[r2SCAN meta-GGA] Cu4 Si4 Ti3 [Immm]: density of states within about 0.4 eV of the Fermi energy = 0.541 states/eV per atom